First-principles data

crystal	symmetry	case	functional	result
Ti8C2N	#12	dilute Sb impurity	r²SCAN	Sb solution enthalpy 1.06 eV; ΔH_sol(Sb) at saturation 2.83 eV; Sb-induced volume change per dopant atom 3.4 Å3
HfTaC2	#166	dilute Sb impurity	r²SCAN	Sb solution enthalpy 4.78 eV; ΔH_sol(Sb) at saturation 4.78 eV; Sb-induced volume change per dopant atom 4.9 Å3
ε-FeSi-type nickel monosilicide	-	dilute Sb impurity	r²SCAN	Sb solution enthalpy 2.45 eV; ΔH_sol(Sb) at saturation 2.45 eV; Sb-induced volume change per dopant atom 12.5 Å3
Ti2Ge3Si	#20	dilute Sb impurity	r²SCAN	Sb solution enthalpy 0.39 eV; ΔH_sol(Sb) at saturation 0.39 eV; Sb-induced volume change per dopant atom 10.4 Å3
WMo	#227	dilute Sb impurity	r²SCAN	Sb solution enthalpy 1.36 eV; ΔH_sol(Sb) at saturation 1.36 eV; Sb-induced volume change per dopant atom 3.4 Å3
Co25Ni4	I-43m	dilute Sb solute	r²SCAN	Sb solution enthalpy 0.40 eV; ΔH_sol(Sb) at saturation 0.82 eV; Sb-induced volume change per dopant atom 8.0 Å3
TiNbC2	#166	dilute Sb impurity	r²SCAN	Sb solution enthalpy 5.13 eV; ΔH_sol(Sb) at saturation 5.13 eV; Sb-induced volume change per dopant atom 4.2 Å3
ZrTiN2	#166	dilute Sb impurity	r²SCAN	Sb solution enthalpy 4.58 eV; ΔH_sol(Sb) at saturation 4.58 eV; Sb-induced volume change per dopant atom 4.5 Å3
CuAl2-type iron digermanide	-	dilute Sb impurity	r²SCAN	Sb solution enthalpy 0.61 eV; ΔH_sol(Sb) at saturation 0.61 eV; Sb-induced volume change per dopant atom 8.8 Å3
TiTa2C3	#71	dilute Sb impurity	r²SCAN	Sb solution enthalpy 5.05 eV; ΔH_sol(Sb) at saturation 5.05 eV; Sb-induced volume change per dopant atom 6.6 Å3
Ti3N	#167	dilute Sb impurity	r²SCAN	Sb solution enthalpy 1.60 eV; ΔH_sol(Sb) at saturation 3.37 eV; Sb-induced volume change per dopant atom 4.2 Å3
Fe2CoSn	F-43m	dilute Sb solute	r²SCAN	Sb solution enthalpy -0.06 eV; ΔH_sol(Sb) at saturation -0.02 eV; Sb-induced volume change per dopant atom -0.8 Å3
ZnZr8N4	#87	dilute Sb impurity	r²SCAN	Sb solution enthalpy -1.95 eV; ΔH_sol(Sb) at saturation -0.14 eV; Sb-induced volume change per dopant atom 1.8 Å3
C40 niobium disilicide	#180	dilute Sb impurity	r²SCAN	Sb solution enthalpy 1.20 eV; ΔH_sol(Sb) at saturation 1.29 eV; Sb-induced volume change per dopant atom 9.1 Å3
ZrSi2 (zirconium disilicide)	#63	dilute Sb impurity	r²SCAN	Sb solution enthalpy 0.78 eV; ΔH_sol(Sb) at saturation 0.78 eV; Sb-induced volume change per dopant atom 10.2 Å3; solution enthalpy difference (at saturation minus from the element) 0.00 eV
Co6Ge2Si	#38	dilute Sb impurity	r²SCAN	Sb solution enthalpy 0.93 eV; ΔH_sol(Sb) at saturation 1.12 eV; Sb-induced volume change per dopant atom 6.8 Å3